CsP5 in #26
functional: G0W0 with spin-orbit coupling
calculated band-gap energy: 2.38 eV

Ru63Sn in Fmm2, element: Sn
functional: DFT (r2SCAN)
maximum isomer shift difference Δδ between ¹¹⁹Sn sites: 0.00 mm/s
peak separation of the ¹¹⁹Sn quadrupole doublet: 0.21 mm/s

Ti15MnSi16 in #8
functional: DFT (r2SCAN)
magnetic moment per atom: 0.10 μB per atom

Zn2VN3 in #36
functional: DFT (r2SCAN)
crystal density: 5.40 g/cm³
signed distance to the hull of all other phases (positive above): -125 meV/atom
atomisation energy per atom: 4.26 eV atom⁻¹